First-principles data

| crystal | symmetry | case | theory | remark | result |
|---|---|---|---|---|---|
| monoclinic Bi₅Ga₂O₁₂ | C2/m, no. 12 | - | r2SCAN | the magnetic order is undecided | magnetization M 0.05 μ_B/atom |
| cubic Ca₆O₈Zr | Fm3̄m, no. 225 | (210) surface | r2SCAN | - | specific surface energy 1.31 J m⁻² |
| trigonal Ba₄Nb₂O₉ | P321, no. 150 | - | r2SCAN | - | density 5.64 g/cm³; E_hull (compound itself excluded from the hull) -29 meV/atom; cohesive energy 6.27 eV atom⁻¹ |
| MgHg4S5 | I-4 | (100) surface | r²SCAN+rVV10 | - | specific surface energy 0.37 J m⁻² |